Computed values

According to HSE06, a Si dangling bond with three N back-bonds where As replaces the Si, near the Si3N4/Al0.25Ga0.75N interface on the polar faces (1.0 Å from the N-face Al0.25Ga0.75N (000-1) interface (interface 2) into the amorphous Si3N4) (remark: one site in one model; the glass itself may hold the carrier; includes a wider rearrangement of the stack; this method missed its lab check) has a (+1/0) charge transition level above the VBM of Al0.25Ga0.75N of 0.56 eV.
According to HSE06, an O vacancy with one H 3.7 Å away (charge 0; as H on metal; the missing O was bonded to 2 In and 1 Ga; the metals nearest to the vacant site are In at 2.0 Å, Zn at 2.2 Å, Zn at 2.6 Å, Zn at 2.7 Å and Ga at 2.9 Å) in amorphous phase of InGaZnO4 (270 K/ps quench) (remark: not checked against measurements; a learned potential made the glass; it may ionize in a larger cell) has an energy measured from the midpoint of the two neighbouring charge states' energies (never thermodynamically stable if positive) of -0.04 eV.
At the DD-PBE0 on HSE06 geometries level, the Al_Hf–Zr_Hf complex in baddeleyite-type HfO2 (charge 0, spin 1/2, about C1 symmetry, nucleus: Hf with 7 O at 2.02 to 2.29 Å, 2.29 Å from the atom with the most spin) (remark: a lower, rearranged state exists; the isotropic part lacks core polarization) shows an A_iso(¹⁷⁷Hf) of -14.9 MHz and a ¹⁷⁷Hf anisotropic hyperfine parameter b (A∥ = a + 2b) of -0.78 MHz.
At the ωB97M-V/C-PCM//B3LYP-D4 level, aqueous-phase scission of the silicon–germanium bond in Si(OH)3-Ge(GeH3)3 (a molecular model for SiGe) by the F⁻ ion (plus 3 explicit H2O, etchant conc. 1 M, proceeding associatively) (remark: this method missed its lab check) shows a Gibbs free energy of the reactant complex relative to the separated reactants at 25 °C of 10.3 kJ mol⁻¹, a G_rel of the 1st TS (forming Si–F bond, 25 °C, zero at separated reactants) of 40.3 kJ mol⁻¹, a free energy of intermediate 1 (adduct) at 25 °C with respect to the separated reactants of 14.0 kJ mol⁻¹, a Gibbs energy at 25 °C of the second transition state, where the silicon–germanium bond breaks, referenced to infinitely separated reactants of 9.3 kJ mol⁻¹, a second-intermediate free energy referenced to the free reactants (bond broken, entering group bonded to the centre, 25 °C) of -40.4 kJ mol⁻¹ and a free energy of the third activated complex (H transfer) relative to the sum of the individual reactant free energies at 25 °C of -2.3 kJ mol⁻¹.
At the RPBE level, Cl GB diffusion in fcc Rh (along the Σ3(112)[1-10] STGB) (remark: the same calculation in r2SCAN missed its lab check) shows a migration energy of the substitutional chlorine–rhodium vacancy complex along [1-10] of 1.44 eV, a migration energy of the substitutional chlorine–rhodium vacancy complex along [11-1] of 1.42 eV and a chlorine interstitial or interstitialcy migration barrier in the [1-10] direction of 0.39 eV.
At the LAK ΔSCF on r2SCAN geometries level, an O atom (of a hydroxyl; neighbours Zn at 1.98 Å (which has 4 O), Zn at 2.05 Å (4 O), Zn at 2.08 Å (4 O); H at 0.997 Å; 1.0 Å from the defect) at interstitial H (charge +1; as a hydroxyl; nearest metals Zn at 2.4 Å, Zn at 2.4 Å, Zn at 2.5 Å, Ga at 2.6 Å and Zn at 2.6 Å) in amorphous In-Ga-Zn oxide (In:Ga:Zn = 1:3:6) (remark: a learned potential made the glass; without the cell's charged background, about 0.2 eV higher per unit of positive charge) shows a ΔBE(O 1s) relative to the O mean in the defect-free film of 1.25 eV.
According to B3LYP-D4/C-PCM with no outer waters, the water-solvated [Zr(C7H3NO4)(OH)2(H2O)2] complex (pentagonal bipyramidal, singlet, ligand bound by 2 carboxyl O and 1 ring N; ligand, in any protonation state: dipicolinate) has a bond distance from zirconium to the nearest carboxyl oxygen of the ligand of 2.199 angstrom, a max r(Zr–O) for bound carboxyl O of 2.219 angstrom, a Zr–N(ring) bond length of 2.337 angstrom, a shortest zirconium–hydroxide bond length of 1.976 angstrom, a longest Zr–OH bond length of 2.033 angstrom and a r_min(Zr–O_water) of 2.305 angstrom.
According to RPBE//rev-vdW-DF2, the reaction N2H4* → 2 NH2* on Ir(111) precovered with 2.5 Me-amd per nm² (1.61 nm² cell, Me-amd: N,N'-dimethylacetamidinate) (remark: not checked against measurements) has a reaction energy at infinite separation of the adsorbed species of -1.08 eV.
At the HSE06-D3(BJ) on r2SCAN+rVV10 geometries level, a bilayer of α-In2Se3-type In2S3 (fourfold side down) on α-In2Se3-type In2S3 (fourfold side up) in AcBbA AbBcA stacking (biaxial strain of +4%, stacking sequence read from the bottom up, capital letters denote anions) (remark: not checked against measurements; sensitive to the layer spacing, which this method didn't relax) shows a relative energy (AcBbA BcCaB stacking taken as zero) of 161.13 meV per unit cell.
According to r2SCAN, oxygen-vacancy–hydrogen complex near the interface of an amorphous Al2O3 film on amorphous SiO2 (z = 2.1 Å into amorphous Al2O3, with z = 0 at interface 1) (remark: one site in one model; an unsure charge correction; a lower structure may be missing; the passivant doesn't stay bonded at the defect; its depth differs with its charge; not checked against measurements) has a binding energy with respect to atomic H (positive = exothermic binding), q = +2 → +2 of 0.50 eV and a dissociation energy for release of a free H atom, E_F = E_VBM of a-Al2O3 of 3.16 eV.
According to DD-PBE0 on HSE06 geometries, the Hf_Al–N_O complex in θ-Al2O3 (charge -1, spin 1/2, on the Al site with 6 O at a mean 1.93 Å and the O site with 4 Al at a mean 1.93 Å, about Cs symmetry, nucleus: Al with 4 O at 1.75 to 1.80 Å, 2.98 Å from the atom with the most spin, mean of 2 alike) has a quadrupole coupling constant C_Q(²⁷Al) of -5.60 MHz and a site spin magnetisation (Voronoi-cell integration) of 0.117 electrons.
At the r2SCAN+rVV10 level, zinc blende GaN with Sr on 12.5% of the cation sites and Hf on 12.5% of the cation sites (stress-free, one quasi-random Ga36Sr6Hf6N48 cell) shows an effective coordination number of nitrogen of 3.6 and an average bond length of N of 1.982 angstrom.
According to rev-vdW-DF2, substitutional Rh on a top-layer N site of the TiN(100) surface (optimized geometry has Rh off its nominal site) has a Rh height above the topmost atoms of the clean surface of 1.11 angstrom, a shift of Rh from its lattice site of 1.11 angstrom, a r(Rh–nearest Ti) of 2.54 angstrom, a QTAIM charge of Rh of -1.15 e and a maximum displacement of the host atoms of 0.12 angstrom.
According to PBEsol on HSE06 geometries, a Si_Y center in cubic Y2O3 [#206] (charge +2, spin 1/2, on the Y site with 6 O at a mean 2.28 Å, about C1 symmetry, nucleus: Y with 6 O at 2.21 to 2.48 Å, 2.23 Å from the atom with the most spin) has a site spin magnetisation (Voronoi-cell integration) of -0.011 electrons.
At the PBEsol on r2SCAN geometries level, vacancy-mediated Mn diffusion in TiSi2 [#63] (replacing titanium, paired with a titanium vacancy, with a < c < b) shows a μ(Mn) at the transition state of 0.58 Bohr magnetons.
According to transition-state theory with Eckart tunneling on ωB97M-V//ωB97X-D3(BJ), the gas-phase abstraction Rh(EtCp)(cod) + H → Rh(cyclo[C(CH2CH2)CHCHCHCH])(cod) + H2 (cod: 1,5-cyclooctadiene) (remark: not checked against measurements) has a log10 of the high-pressure-limit rate constant (cm³ molecule⁻¹ s⁻¹) at 100 °C of -16.0, a log10 of the high-pressure-limit rate constant (cm³ molecule⁻¹ s⁻¹) at 200 °C of -15.0, a log10 of the high-pressure-limit rate constant (cm³ molecule⁻¹ s⁻¹) at 300 °C of -14.2 and a log10 of the high-pressure-limit rate constant (cm³ molecule⁻¹ s⁻¹) at 400 °C of -13.7.